With r2SCAN, we obtain for Zn3AuLa2 [Pmm2, No. 25] a DOS at EF with SOC of 0.80 per eV per atom.